DFT results

crystal	symmetry	system	theory	mean nearest-neighbour (NN) spacing [Å]	film thickness (nucleus to nucleus) [Å]	shortest interatomic distance d_min [Å]
V4NiGa	Cmmm	(010) surface, 18.6 Å film	r2SCAN	2.509	16.73	2.501
tetragonal AgScLa2	P4mm, no. 99	(110) face, 15.1 Å film	r2SCAN	3.057	12.82	2.769
cubic AlCoIrMn	F-43m, no. 216	(110) face, 8.3 Å film	PBEsol	2.461	6.402	2.376
monoclinic BiSn2AgNi3	Cm, no. 8	(010) face, 4.2 Å film	r2SCAN	2.474	3.264	2.340
tetragonal NbYSi	I4/mmm, no. 139	(100) face, 7.9 Å film	r2SCAN	2.747	6.027	2.637
Y6BiSe5	C2/m	(010) surface, 12.3 Å film	r2SCAN	2.844	10.51	2.761
orthorhombic AgCaSb	Pnma, no. 62	(010) face, 4.6 Å film	PBEsol	2.824	2.487	2.800
rhombohedral Cu3Ni3Ti2	R32, no. 155	(10-10) face, 7.8 Å film	r2SCAN	2.385	6.408	2.336
tetragonal Ni5Pd4Fe4	I4/m, no. 87	(100) face, 4.7 Å film	PBEsol	2.420	4.030	2.314
rhombohedral GaZr2C	R-3m, no. 166	(11-20) face, 9.9 Å film	r2SCAN	2.384	8.217	2.169
tetragonal MgCaBa6	I4/mmm, no. 139	(100) face, 15.9 Å film	PBEsol	3.854	13.34	3.530
orthorhombic SnPb2S3	Immm, no. 71	(100) face, 8.3 Å film	r2SCAN	2.671	6.636	2.604
NbNiAl2	I-4m2	(100) surface, 3.8 Å film	r2SCAN	2.516	2.728	2.459
orthorhombic InAu3Y3Mg2	Amm2, no. 38	(010) face, 19.5 Å film	r2SCAN	2.862	18.21	2.718
tetragonal CuCo8	I4/mmm, no. 139	(001) face, 7.0 Å film	r2SCAN	2.434	5.391	2.423
tetragonal Rh2TbGe2	I4/mmm, no. 139	(100) face, 6.1 Å film	PBEsol	2.531	4.331	2.367
MgSi2O5	Cmcm	(001) surface, 9.6 Å film	HSE06	1.681	8.761	1.548
orthorhombic GaHg2CsSe4	I222, no. 23	(001) face, 13.7 Å film	HSE06	2.607	12.71	2.431
HfNb2C3	P-3m1	(10-10) surface, 11.0 Å film	r2SCAN	2.116	9.794	1.960
tetragonal AuPtTi	I4mm, no. 107	(110) face, 9.4 Å film	r2SCAN	2.616	7.242	2.535
orthorhombic Sn2Au3	Fdd2, no. 43	(100) face, 8.6 Å film	r2SCAN	2.730	6.966	2.675
tetragonal SnAg2BeS4	I-42m, no. 121	(100) face, 13.1 Å film	HSE06	2.282	12.85	2.134
θ-TaN	P-6m2	(11-20) surface, 4.4 Å film	r2SCAN	2.112	2.792	2.067
tetragonal CuPdBaSb2	P4/nmm, no. 129	(100) face, 4.7 Å film	r2SCAN	2.710	2.672	2.543